Simulation summary

Compound  Symmetry  System  Functional  Calculated smallest direct gap [eV]
Ba2SnTiO6 (barium tin titanium oxide)  P4/mmm, No. 123  keeping the Pb2SnTiO6 lattice  r2SCAN  2.568